Calculated properties

At the r²SCAN level, ScZr2Zn (P4mm) shows a V_zz at the Sc nucleus of -0.35 ×10²¹ V/m², a Sc quadrupolar asymmetry parameter η_Q of 0.00, a magnitude of C_Q(Sc) of 1.86 MHz, a Sc NQR frequency ν_NQR (highest line) of 0.400 MHz, a V_zz at the Zn nucleus of -1.11 ×10²¹ V/m² and a Zn quadrupolar asymmetry parameter η_Q of 0.00. At the r²SCAN level, Y6InAl2 (Immm) shows a bare intraband plasma frequency ħω_p of 1.33 eV, a smallest principal Drude plasma energy ħω_p of 1.27 eV, a lowest plasmon energy of 12.53 eV, a plasmonic figure of merit −ε′/ε″ at 633 nm of 0.28, a solar absorptance α_s (opaque) of 44 % and a light transmittance τ_v of a 10 nm layer of 34 %. According to HSE, C5H9BCl3CuNO3 (Cc) has a calculated bandgap of 3.37 eV. According to r²SCAN, Ca3Ni7Cu2 (R-3m) has a Ni 3d orbital occupancy per atom of 9.0, a barycentre of the filled part of the Ni 3d band referenced to the Fermi energy of -1.67 eV, a Cu 3d orbital occupancy per atom of 9.8 and a barycentre of the filled part of the Cu 3d band referenced to the Fermi energy of -3.12 eV.